Computed values

tantala in Pmm2, no. 25, -1% biaxial strain in the (001) plane; GGA-PBE; distance from tantalum to the furthest atom in its first coordination sphere: 2.349 angstrom; εzz (z normal to the (001) plane): 0.671 %